compound & space group & theory & remark & ε_∞ (isotropic average) & direction-averaged n(0) \\
\hline
Fe4Nb4SbAs3 & P-43m & DFT-PBEsol & doubtful & 23.34 & 4.831 \\